Density, by material and method

SmTe (Fm-3m)
- calculated, PBE: 7.46 g/cm³
- calculated, LDA: 7.493 g/cm³
- measured: 6.4391 g/cm³ (NaCl type, powder, 300 K, X-ray diffraction)

MgB4 (Pnma)
- calculated, HSE06: 2.54 g/cm³
- calculated, LDA: 2.61 g/cm³
- calculated, r2SCAN+rVV10: 2.53 g/cm³
- calculated, PBEsol: 2.54 g/cm³
- calculated, r²SCAN: 2.53 g/cm³
- calculated, PBE: 2.51 g/cm³
- calculated, HSE06+D3: 2.62 g/cm³
- calculated, SCAN: 2.55 g/cm³
- measured: 2.495 g/cm³ (pycnometry)

TeF4 (P212121)
- calculated, r2SCAN+D4: 4.59 g/cm³
- calculated, r2SCAN+rVV10: 4.78 g/cm³
- calculated, r²SCAN: 4.33 g/cm³
- calculated, HSE06+D3: 4.33 g/cm³
- calculated, PBE+D3(BJ): 4.211 g/cm³
- measured: 4.22 g/cm³ (orthorhombic, single crystal, pycnometry)
- measured: 4.21 g/cm³

NH4CoPO4·H2O (Pmn21)
- calculated, r2SCAN+U+rVV10: 2.72 g/cm³
- measured: 2.66 g/cm³ (orthorhombic)